Calculated properties

Calculations on Cu<sub>i</sub>–C<sub>O</sub> in alpha-Al<sub>2</sub>O<sub>3</sub> (R-3c) (charge 0, spin 1/2, about C1 symmetry, nucleus: Al with 5 O at 1.84 to 2.12 Å, 1 C at 1.93 Å and 1 Cu at 2.21 Å, 2.21 Å from the atom with the most spin) with DD-PBE0 on HSE06 geometries yield a ²⁷Al quadrupolar coupling constant of -17.1 MHz and a spin density integrated over the atom's Voronoi cell of 0.010 electrons.
Calculations on a Pt<sub>Al</sub> center in wurtzite AlN (charge +2, spin 1/2, about Cs symmetry, nucleus: Al with 4 N at 1.87 to 1.96 Å, 3.25 Å from the atom with the most spin, mean of 2 alike) with r²SCAN on HSE06 geometries yield a ²⁷Al quadrupolar coupling constant of 5.41 MHz and a spin density integrated over the atom's Voronoi cell of 0.003 electrons.
With PBEsol on HSE06 geometries, we obtain for F<sub>O</sub>–Al<sub>Ge</sub> in alpha-quartz GeO<sub>2</sub> (charge -1, spin 1/2, about C1 symmetry, nucleus: Al with 3 O at 1.72 to 1.74 Å and 1 F at 1.73 Å, part of the defect, 3.28 Å from the atom with the most spin) (remark: this charge is never the stable one) a ²⁷Al quadrupolar coupling constant of 6.19 MHz and a spin density integrated over the atom's Voronoi cell of 0.004 electrons.
With HSE06, we obtain for C<sub>O</sub>–Al<sub>Zr</sub> in monoclinic ZrO<sub>2</sub> (charge 0, spin 1/2, on the O site with 3 Zr at a mean 2.09 Å, about C1 symmetry, nucleus: Al with 3 O at 1.78 to 1.89 Å and 1 C at 1.95 Å, part of the defect, 1.95 Å from the atom with the most spin) (remark: this charge is never the stable one) a ²⁷Al quadrupolar coupling constant of -14.6 MHz, a quadrupole asymmetry parameter of 0.47, a spin density integrated over the atom's Voronoi cell of 0.006 electrons, a spin-up minus spin-down s occupation in the atom's PAW sphere of -0.004 electrons, a site-projected net spin of p character (PAW sphere) of -0.001 electrons and an atomic d spin population ρ<sub>d</sub> (PAW sphere) of 0.003 electrons.